Ru2SbAsS2 (space group P21)
functional: HSE06
mixing energy relative to RuAsS and RuSbS in the P21 structure: 11.32 meV/atom